DFT results

* single Cu adatom on 1 ML pseudomorphic Ru/Mo(110): r²SCAN+rVV10 (remark: not checked against measurements; a lower route may have been missed; the added element's arrangement is assumed) lowest-barrier direction's hop activation energy 0.614 eV
* single adatom of W on Cu(100) with one quarter of its top-layer sites taken by Pt: RPBE (remark: not checked against measurements; the search for paths was incomplete; a lower route may have been missed; a lower site may have been missed; the adatom is metastable, as it's lower once it enters or rearranges the surface; a saddle lies slightly off the traced path; functionals disagree on its spin; the added element's arrangement is assumed) lowest-barrier direction's hop activation energy 0.746 eV, adatom–surface atom exchange barrier, Eex 0.392 eV
* isolated Mo(ads) on biaxially strained Ag(111) (ε = −1.5%, compressive): PBEsol (remark: not checked against measurements) lowest-barrier direction's hop activation energy 0.033 eV
* single Ir adatom on a bare wurtzite ZnO (10-10) slab: rev-vdW-DF2 (remark: the same calculation in r2SCAN+rVV10 missed its lab check on barriers; the adatom is metastable, as it's lower once it enters or rearranges the surface; it may sink or react before it hops; assumes that the spin changes freely along the path) lowest-barrier direction's hop activation energy 0.558 eV, surface migration energy by the hopping mechanism, second easiest direction 1.793 eV
* single Ge atom adsorbed on Pt(111): PBEsol (remark: the same calculation in r2SCAN+rVV10 missed its lab check on barriers) lowest-barrier direction's hop activation energy 0.252 eV
* single Ir adatom on monolayer WSe2 under 3% of biaxial tension: rev-vdW-DF2 (remark: the same calculation in r2SCAN+rVV10 missed its lab check on barriers) lowest-barrier direction's hop activation energy 1.290 eV
* a single S adatom on Ru(10-10): r²SCAN+rVV10 (remark: this method missed its lab check on barriers; the slab's magnetism may be an artefact) lowest-barrier direction's hop activation energy 0.591 eV
* Sn adatom on bare InAs(110): HSE06//r²SCAN+rVV10 (remark: the same calculation in r2SCAN+rVV10 missed its lab check on barriers; the adatom is metastable, as it's lower once it enters or rearranges the surface) lowest-barrier direction's hop activation energy 0.378 eV, surface migration energy by the hopping mechanism, second easiest direction 0.811 eV
* single Re atom adsorbed on Zn(0001): RPBE (remark: the same calculation in r2SCAN+rVV10 missed its lab check on barriers; functionals disagree on its spin) lowest-barrier direction's hop activation energy 1.063 eV
* Ti₁ on bare anatase TiO2(101): PBEsol (remark: the same calculation in r2SCAN+rVV10 missed its lab check on barriers; the adatom is metastable, as it's lower once it enters or rearranges the surface; it may sink or react before it hops) lowest-barrier direction's hop activation energy 1.834 eV
* single Zn atom adsorbed on Nb(110): r²SCAN+rVV10 (remark: this method missed its lab check on barriers) lowest-barrier direction's hop activation energy 0.141 eV
* isolated Mn adatom on monolayer-H-covered diamond(111), one H bonded to each top C atom: HSE06//r²SCAN+rVV10 (remark: the same calculation in r2SCAN+rVV10 missed its lab check on barriers) lowest-barrier direction's hop activation energy 0.013 eV
* single Zr atom adsorbed on W(110): RPBE (remark: the same calculation in r2SCAN+rVV10 missed its lab check on barriers) lowest-barrier direction's hop activation energy 0.423 eV
* single Ag atom adsorbed on monolayer MoSe2: PBEsol (remark: the same calculation in r2SCAN+rVV10 missed its lab check on barriers) lowest-barrier direction's hop activation energy 0.085 eV
* single Mn adatom on monolayer h-BN under 1.5% of biaxial tension: HSE06//r²SCAN+rVV10 (remark: the same calculation in r2SCAN+rVV10 missed its lab check on barriers; a barrier under about 0.01 eV isn't resolved) lowest-barrier direction's hop activation energy 0.002 eV
* single Rh_ad on Si(111) with all top-layer Si atoms singly F-terminated: HSE06//r²SCAN+rVV10 (remark: the same calculation in r2SCAN+rVV10 missed its lab check on barriers; the adatom is metastable, as it's lower once it enters or rearranges the surface; it may sink or react before it hops; it lies within the top layers, so is no ordinary adatom; the saddle lies beneath the surface; may depend on the cell and k-mesh; an idealized termination) lowest-barrier direction's hop activation energy 0.304 eV